Computed values

We ran Tsu-Esaki tunnelling with the PBEsol/HSE06 barrier and PBEsol band mass on the TiC/HfO2/SiO2 structure (t_HfO2 = 2.1 nm, t_SiO2 = 0.5 nm) whose cap plane contains 2 Zr, oxygen plane 3 empty site(s), contact plane 4 empty site(s) and second plane 2 N plus 1 O and found that its log10 of the gate leakage is -3.99 A/cm².
We ran Tsu-Esaki tunnelling with the PBEsol/HSE06 barrier and PBEsol band mass on TiN on 2.5 nm HfO2 and 0.5 nm SiO2, oxygen plane with 2 N, contact plane with 2 Sc and found that its log10 of the gate leakage is -2.84 A/cm².